1. tetragonal Ga2S2Te (space group I41md, No. 109), arsenic at the tellurium position (AsTe), 25% As doping: r2SCAN+rVV10 net spin magnetic moment per cell 1 μB, largest atomic spin magnetic moment 0.390 μB
2. rhombohedral Cr2O3 (space group R-3c, No. 167), neutral chromium monovacancy (VCr), supercell of 40 atoms: DFT-PBEsol net spin magnetic moment per cell 0.000 μB, largest atomic spin magnetic moment 2.171 μB
3. trigonal Mo2S2SeTe (space group P3m1, No. 156), antimony at the molybdenum position (SbMo) (site 4 of 4), 1/12 substitution: r2SCAN+rVV10 (remark: doubtful) net spin magnetic moment per cell 0.384 μB, largest atomic spin magnetic moment 0.133 μB
4. monoclinic InGa3Al2N6 (space group Cm, No. 8), manganese at the aluminum position (MnAl) (site 1 of 2), 16.7% Mn doping: DFT (r2SCAN) net spin magnetic moment per cell 4 μB, largest atomic spin magnetic moment 3.248 μB
5. rutile NiF2, neutral fluorine self-interstitial (F_i), supercell of 24 atoms: DFT (r2SCAN) (remark: doubtful) net spin magnetic moment per cell 0.092 μB, largest atomic spin magnetic moment 1.884 μB
6. Sn2PtS4Se2 (space group P-3m1), P substituting for S (next to 3 Sn), 1 in 16: rev-vdW-DF2 (remark: doubtful: the moment doesn't fit the electron count, so bands are partly filled on this k-mesh) net spin magnetic moment per cell 0.556 μB, largest atomic spin magnetic moment 0.046 μB
7. orthorhombic MnFe3F8 (space group Cmmm, No. 65), neutral fluorine monovacancy (VF) (site 1 of 3), supercell of 24 atoms: DFT-PBEsol (remark: not the ground state; doubtful: the k-mesh, or the interpolation on it, may be too coarse) net spin magnetic moment per cell 33.07 μB
8. MnO (space group R-3m), neutral O vacancy, under +4.5% of biaxial strain in the (0001) plane, 32-atom cell: DFT (r2SCAN) net spin magnetic moment per cell 0.000 μB, largest atomic spin magnetic moment 4.221 μB
9. rhombohedral In2GaAlO6 (space group R3, No. 146), mercury at the gallium position (HgGa), 1/4 substitution: PBEsol+D3(BJ) net spin magnetic moment per cell 1 μB, largest atomic spin magnetic moment 0.161 μB
10. trigonal HfZrSe4 (space group P-3m1, No. 164), neutral hafnium monovacancy (VHf), supercell of 24 atoms: DFT (LDA) (remark: doubtful) net spin magnetic moment per cell 0.002 μB, largest atomic spin magnetic moment 0.000 μB
11. MgZn3O4 (space group P3m1), Cu substituting for Mg, 1 in 4: DFT-PBEsol net spin magnetic moment per cell 0.999 μB, largest atomic spin magnetic moment 0.579 μB
12. rhombohedral Na4LiF5 (space group R-3m, No. 166), mercury at the sodium position (HgNa) (site 1 of 2), 1/12 substitution: AM05 (remark: doubtful) net spin magnetic moment per cell 0.123 μB, largest atomic spin magnetic moment 0.056 μB
13. trigonal Hg6S3Se2Te (space group P3m1, No. 156), phosphorus at the sulfur position (PS) (site 3 of 3), 16.7% P doping: DFT-PBE (remark: doubtful) net spin magnetic moment per cell 0.367 μB, largest atomic spin magnetic moment 0.051 μB
14. trigonal W2SSe3 (space group P-3m1, No. 164), phosphorus at the sulfur position (PS), 16.7% P doping: PBE+D3(BJ) (remark: doubtful) net spin magnetic moment per cell 0.122 μB, largest atomic spin magnetic moment 0.016 μB
15. orthorhombic Cd4S3Se (space group Pmm2, No. 25), neutral cadmium monovacancy (VCd) (next to 4 S), supercell of 32 atoms: DFT-PBE (remark: doubtful: the moment doesn't fit the electron count, so bands are partly filled on this k-mesh) net spin magnetic moment per cell 0.888 μB, largest atomic spin magnetic moment 0.121 μB
16. NaCl-type RbBr, neutral bromine monovacancy (VBr), supercell of 32 atoms: DFT (r2SCAN) (remark: doubtful) net spin magnetic moment per cell 1 μB